Simulation summary

Q: What does r2SCAN give for FeCo4Ga (space group P3m1)?
A: The mass density is 8.73 g/cm3, the energy above the convex hull of competing phases is 33 meV atom⁻¹, the energy of cohesion is 4.54 eV/atom and the DOS at EF is 0.69 per eV per atom.

When B1 Ta1 (Cmcm) is measured, the work function is 2.9 eV.
Q: What does PBEsol give for a (150) slab of B1 Ta1 (space group Cmcm, no. 63)?
A: The work function is 4.66 eV.

Task: estimate the r2SCAN result for a (101) slab of Re2 Ti1 (space group I4/mmm, no. 139).
Answer: surface energy per unit area 3.61 J m-2

Task: estimate the r2SCAN result for Cr1 Dy3 S6 (space group Pnnm, no. 58).
Answer: average volume per atom 19.9 A^3/atom

Task: estimate the r2SCAN result for Ir2 Sc1 Si2 (space group I4/mmm, no. 139).
Answer: mass density 10.33 g/cm3, energy above the convex hull of competing phases -4 meV atom⁻¹, energy of cohesion 6.57 eV/atom and DOS at EF 0.38 per eV per atom

Task: estimate the r2SCAN result for a (10-13) slab of In2 Pt3 (space group P63/mmc, no. 194).
Answer: work function 4.76 eV

Task: estimate the r2SCAN result for Al1 F6 In3 (space group Immm, no. 71).
Answer: mass density 4.53 g/cm3, energy above the convex hull of competing phases 86 meV atom⁻¹ and energy of cohesion 4.19 eV/atom

Task: estimate the r²SCAN+DMFT at 600 K with a fixed double counting, paramagnetic result for Mo1 W7 (space group R-3m, no. 166).
Answer: DMFT-calculated electronic gap of the paramagnet 0.0 eV, DMFT mass renormalization 1.01, Sommerfeld parameter γ per f.u. in dynamical mean-field theory (DMFT) 8.8 mJ/(mol K²), instantaneous local moment (DFT+DMFT) 1.7 μB and long-time μ_loc (DMFT) 0.06 μB

Q: What does r2SCAN give for a (210) slab of As1 Co1 Mo1 (space group Pnma, no. 62)?
A: The work function is 4.49 eV.

Task: estimate the r2SCAN result for the (118) surface of LiAu7Al2 (space group I4/mmm).
Answer: surface energy per unit area 0.91 J m-2

Task: estimate the r2SCAN result for a (301) slab of Ag8 Ir1 (space group I4/mmm, no. 139).
Answer: surface energy per unit area 1.03 J m-2

Q: What does r²SCAN+rVV10 give for As1 Ge1 Mg1 P1 (space group I212121, no. 24)?
A: The mass density is 3.64 g/cm3, the energy above the convex hull of competing phases is 18 meV atom⁻¹ and the energy of cohesion is 3.49 eV/atom.